Simulation summary

r2SCAN+U+rVV10 run on monoclinic Cu1 Hg1 O2 (space group C2/m) finished: enthalpy of formation = -0.61 eV/atom
r2SCAN+rVV10 run on monoclinic Os1 Pr1 Te4 Tm4 (space group Cm) finished: enthalpy of formation = -1.25 eV/atom
DFT (r2SCAN) run on hexagonal C2 Mo3 Si1 (space group P6₃/mmc) finished: enthalpy of formation = -0.01 eV/atom
DFT (r2SCAN) run on orthorhombic C2 Er2 Lu1 (space group Fddd) finished: enthalpy of formation = -0.49 eV/atom
DFT (r2SCAN) run on YNb3C3 (space group P-31m) finished: enthalpy of formation = -0.57 eV/atom
r2SCAN+rVV10 run on MnV5Te6 (space group P-31m) finished: enthalpy of formation = -0.62 eV/atom
DFT (r2SCAN) run on trigonal Cr1 Rh1 Sn2 (space group P3̄m1) finished: enthalpy of formation = -0.28 eV/atom
DFT (r2SCAN) run on K3PbTi2(CN2)6 (space group R3) finished: enthalpy of formation = -0.50 eV/atom
DFT (r2SCAN) run on orthorhombic Ag1 O5 Sm1 U1 (space group Pbca) finished: enthalpy of formation = -2.88 eV/atom
r2SCAN+rVV10 run on triclinic Au4 Mo1 Te4 (space group P1) finished: enthalpy of formation = -0.06 eV/atom
r2SCAN+rVV10 run on Cs3TlI4 (space group R-3m) finished: enthalpy of formation = -1.49 eV/atom
r2SCAN+U run on tetragonal Mn1 Na4 O4 (space group P4̄2₁c) finished: enthalpy of formation = -1.66 eV/atom
r2SCAN+rVV10 run on triclinic Bi1 Ir1 O5 Y1 (space group P1̄) finished: enthalpy of formation = -1.94 eV/atom
r2SCAN+rVV10 run on triclinic Co2 Sb4 Zn3 (space group P1̄) finished: enthalpy of formation = -0.01 eV/atom
r2SCAN+U run on orthorhombic Ca1 In2 Ni1 O5 (space group Cmcm) finished: enthalpy of formation = -1.88 eV/atom
r2SCAN+rVV10 run on monoclinic Bi1 O5 Sc2 (space group Pc) finished: enthalpy of formation = -2.84 eV/atom